r²SCAN run on SrCu2S2 (strontium copper sulfide) in I4/mmm finished: E above hull = 59 meV/atom, E_coh per atom = 4.16 eV per atom, mass per unit volume = 5.20 g/cm3